Crystal  Symmetry  System  Functional  Theoretical E$_g$ [eV]
Mg5ZnSe3Te3  P3m1  +1.5% biaxial strain in the (11-20) plane  TPSSh  2.33
Bi$_8$Te$_3$  R$\bar{3}$m, rhombohedral  biaxial ε$_∥$ = -1%, (0001) plane  PBEsol  0.00
ordered ZrIrIn$_{0.5}$Al$_{0.5}$  P$\bar{6}$m2, hexagonal  -  PBEsol  0.00
SnTaTi$_2$  P4$_2$/mmc, tetragonal  (001) in-plane biaxial strain of +2%, no out-of-plane cell relaxation  r²SCAN  0.00
Ni2Ru  P2/m  -  PBEsol  0.00
Al$_2$In$_2$NAs$_3$  Pmm2, orthorhombic  +1% strain applied along the [001] axis  HSE06  0.00
InSc$_4$YN$_6$  P3m1, trigonal  -  evGW0@r2SCAN  1.37
In$_3$P$_2$As  I$\bar{4}$m2, tetragonal  -  HSE06  1.03
thallous nitrite  P3$_1$21, trigonal  biaxial ε$_∥$ = -2.4%, (0001) plane  SG4  1.24
C$_{10}$H$_{18}$Br$_2$Sb$_4$Te$_2$Sn  P$\bar{1}$, triclinic  -  HSE06+D3(BJ)  1.45
AlB$_2$As$_3$  P6$_3$mc, hexagonal  -  HSE06  0.85
Sn$_4$VTe$_{10}$  P$\bar{3}$m1, trigonal  uniaxially strained by -3% along [11$\bar{2}$0], zero transverse strain  HSE06+D3(BJ)  0.00